{"formula": "ordered NiGe0.25Si0.75", "sg": "R3", "case": "biaxially strained by -3.6% in the (0001) plane", "xc": "r2SCAN", "density of states within about 0.2 eV of the Fermi energy [states/eV per atom]": 0.383, "E_strain [meV/atom]": 27.66, "average in-plane normal stress (+ tensile, − compressive) [GPa]": -10.88}
{"formula": "ordered Mg0.5Zn0.5O", "sg": "P-4m2", "case": "biaxially strained by -0.75% in the (001) plane", "xc": "PBE", "atomic volume [Å³ per atom]": 12.2}
{"formula": "defect chalcopyrite HgAl2Se4", "case": "biaxially strained by -3% in the (110) plane", "xc": "PBEsol", "c [angstrom]": 10.46, "ρ_calc [g/cm3]": 5.546, "mean nearest-neighbour distance [angstrom]": 2.424, "shortest bond length from Se to its first coordination sphere [angstrom]": 2.383, "maximum distance from Se to its first-shell neighbors [angstrom]": 2.650, "ε⊥ (normal to the (110) plane) [%]": 2.333, "experiment": "HgAl2Se4 (spinel, Fd-3m): density 6.06 g/cm³ (metastable high-pressure phase, X-ray density); unstrained HgAl2Se4 (defect chalcopyrite, I-4): a = 5.708, c = 10.74 Å (298 K)"}
{"formula": "Ga2Al3P2As3", "sg": "R3m", "case": "+2% uniaxial strain along [1-100]", "xc": "MACE-MPA-0+D3(BJ) (machine-learned potential)", "atomic volume [Å³ per atom]": 21.9}
{"formula": "Ta2I2F11", "sg": "C2", "xc": "rev-vdW-DF2", "density of states within about 0.4 eV of the Fermi energy [states/eV per atom]": 0.193}
{"formula": "BiAlO3", "sg": "R3m", "case": "biaxially strained by -1% in the (0001) plane", "xc": "PBE", "hole eff. mass (directional harmonic avg.) [m_e]": 1.406, "E_strain [meV/atom]": 2.878, "average in-plane normal stress (+ tensile, − compressive) [GPa]": -3.676}
{"formula": "D022 VAl3", "sg": "I4/mmm", "case": "+1.2% biaxial strain in the (001) plane", "xc": "r2SCAN+rVV10", "theoretical band gap [eV]": 0.00}
{"formula": "NaLiFe2As2", "sg": "P4mm", "xc": "PBE", "density of states within about 0.2 eV of the Fermi energy [states/eV per atom]": 0.569}
{"formula": "ordered Cd0.5Hg0.5Te", "sg": "P-4m2", "xc": "PBEsol", "remark": "without LO-TO splitting", "maximum zone-center phonon frequency (no LO-TO splitting) [cm⁻¹]": 147}
{"formula": "PtPdGeSi", "sg": "Pmc2_1", "case": "under uniaxial strain of +0.8% in the [001] direction", "xc": "PBEsol", "atomic volume [Å³ per atom]": 15.4}
{"formula": "copper(I) iodide (CuI)", "case": "nanosheet", "xc": "HSE06", "theoretical min. direct gap [eV]": 3.439}
{"formula": "BaSrBi", "sg": "Imm2", "xc": "PET-MAD-S 1.6 (machine-learned potential)", "E_f [eV atom⁻¹]": -0.97}
{"formula": "Si6GeSn5", "sg": "P3m1", "xc": "PBE", "a-axis length [angstrom]": 4.215, "c [angstrom]": 20.92, "ρ_calc [g/cm3]": 4.305, "mean nearest-neighbour distance [angstrom]": 2.503, "shortest bond length from Sn to its first coordination sphere [angstrom]": 2.600, "maximum distance from Sn to its first-shell neighbors [angstrom]": 2.866}
{"formula": "4H-silicon carbide", "sg": "P6_3mc", "case": "biaxially strained by -0.5% in the (10-10) plane", "xc": "PBE", "hole eff. mass (directional harmonic avg.) [m_e]": 0.630, "experiment": "unstrained SiC (4H, P63mc): hole mass 1 m_e (density-of-states)"}
{"formula": "Sn3PtS8", "sg": "R-3m", "case": "biaxially strained by +1.6% in the (0001) plane", "xc": "PET-OMAD-S (machine-learned potential)", "remark": "without LO-TO splitting", "maximum zone-center phonon frequency (no LO-TO splitting) [cm⁻¹]": 328}
{"formula": "Ti2VWSi8", "sg": "C222", "xc": "rev-vdW-DF2", "atomic volume [Å³ per atom]": 13.6}
{"formula": "Rb2PtS2", "sg": "Immm", "case": "under uniaxial strain of -1.2% in the [100] direction", "xc": "PBE", "lowest zone-center optical phonon frequency (negative if imaginary) [cm⁻¹]": 53.61, "mean high-frequency relative permittivity": 5.258, "n∞ (orientational average)": 2.293}
{"formula": "ordered Hf0.25Zr0.75O2", "sg": "P-4m2", "xc": "PBE", "E_f [eV atom⁻¹]": -3.44}
{"formula": "Mg4PI5", "sg": "P-62m", "xc": "optB88-vdW", "remark": "without LO-TO splitting", "maximum zone-center phonon frequency (no LO-TO splitting) [cm⁻¹]": 386}
{"formula": "chromium oxybromide (CrOBr)", "case": "nanosheet, under an in-plane biaxial strain of +3%", "xc": "PBE+U", "total magnetic moment per atom [Bohr magnetons per atom]": 1.00}
{"formula": "vanadium disulfide (VS2)", "case": "nanosheet, under an in-plane biaxial strain of +1%", "xc": "HSE06", "total magnetic moment per atom [Bohr magnetons per atom]": 0.33}
{"formula": "SnSrZr2O6", "sg": "Amm2", "xc": "vdW-DF2", "remark": "doubtful", "hole eff. mass (directional harmonic avg.) [m_e]": 3.040}
{"formula": "wurtzite gallium phosphide", "xc": "PBE", "VRH shear modulus G [GPa]": 50.76, "Young's modulus E in the Hill approximation [GPa]": 124.7, "elastic stiffness coefficient c11 [GPa]": 150.5, "elastic stiffness coefficient c12 [GPa]": 46.50, "elastic stiffness coefficient c13 [GPa]": 29.75, "experiment": "GaP (F-43m): Young's modulus 139 GPa (polycrystal, 298 K); GaP (zincblende, F-43m): shear modulus 58 GPa (isotropic polycrystal average)"}
{"formula": "InAl2P3", "sg": "Pmm2", "case": "-2.4% biaxial strain in the (010) plane", "xc": "PBE", "remark": "doubtful", "ε(0)": 11.4}
{"formula": "Na3CuO2", "sg": "Ibam", "case": "biaxially strained by -1.6% in the (001) plane", "xc": "PBEsol", "E_strain [meV/atom]": 3.232, "average in-plane normal stress (+ tensile, − compressive) [GPa]": -2.124}
{"formula": "SiIn", "sg": "Fm-3m", "xc": "PBE", "E_f [eV atom⁻¹]": 0.43}
{"formula": "B2 IrAl", "sg": "Pm-3m", "case": "under 2.5 GPa", "xc": "SCAN", "atomic volume [Å³ per atom]": 13.0}
{"formula": "PZT 50/50 (Pb2ZrTiO6)", "sg": "Pmm2", "case": "biaxially strained by +1.5% in the (010) plane", "xc": "SevenNet-0 (machine-learned potential)", "E_strain [meV/atom]": 2.538, "average in-plane normal stress (+ tensile, − compressive) [GPa]": 1.801}
{"formula": "manganotapiolite (manganese tantalate)", "case": "same cell size and shape as MgTa2O6", "xc": "PBEsol", "remark": "doubtful", "hole eff. mass (directional harmonic avg.) [m_e]": 1.486}
{"formula": "zinc aluminate (ZnAl2O4)", "sg": "I4/mmm", "xc": "PBEsol", "E_f [eV atom⁻¹]": -1.50, "experiment": "ZnAl2O4 (Fd-3m): formation enthalpy -2071 kJ/mol (298 K)"}
{"formula": "Ca3BiTaO7", "sg": "I4mm", "xc": "PBE+D3(BJ)", "atomic volume [Å³ per atom]": 16.2}
{"formula": "HfZrS4", "sg": "P-3m1", "case": "-0.8% uniaxial strain along [1-100]", "xc": "LDA (VWN)", "theoretical band gap [eV]": 0.55}